DFT results

When Ga3NAs2 (P3m1) is calculated with HSEsol, the calculated energy gap is 0.0 eV. We ran AM05 on L12 CrNi₃ (+2% uniaxial strain along [001]) and found that its near-Fermi-level density of states (DOS, window half-width ≈ 0.2 eV) is 1.138 states/eV per atom, its average electron speed at the Fermi level is 2.053 10⁵ m/s, its spin polarization P close to the Fermi level is 81.68 %, its maximum spin magnetic moment on a single atom is 2.066 μ_B, its strain energy per atom is 2.743 meV atom⁻¹ and its uniaxial stress σ (positive in tension) is 4.139 GPa. We ran PBEsol on Al3InPAsSb2 (Amm2) (on the lattice of Al3GaPAsSb2) (remark: without LO-TO splitting) and found that its highest optical phonon frequency at Γ is 410 cm⁻¹. We ran PBEsol on In₂BiSe (R3̄m) (on the lattice of In2BiTe) and found that its lowest q = 0 optical phonon frequency ν_opt (minus sign if imaginary) is 53.87 cm⁻¹. When BaAuIn (P6̄m2) is calculated with HSE06, the near-Fermi-level density of states (DOS, window half-width ≈ 0.2 eV) is 0.548 states/eV per atom, the average electron speed at the Fermi level is 6.392 10⁵ m/s, the isotropic shear modulus μ (Hill approximation) is 14.67 GPa, the Hill-averaged Young's modulus is 39.00 GPa, the elastic modulus C11 is 71.18 GPa and the elastic modulus C12 is 45.17 GPa. When HfTiAl₂ (P4/mmm) is calculated with PBEsol+SOC, the near-Fermi-level density of states (DOS, window half-width ≈ 0.2 eV) is 0.839 states/eV per atom and the average electron speed at the Fermi level is 3.943 10⁵ m/s. When Sc₄AsSe₃ (Cmmm) (+2% biaxial strain in the (001) plane) is calculated with vdW-DF2, the calculated energy gap is 0.0 eV. When ZrTiSi₄ (Amm2) is calculated with LAK, the near-Fermi-level density of states (DOS, window half-width ≈ 0.2 eV) is 0.212 states/eV per atom.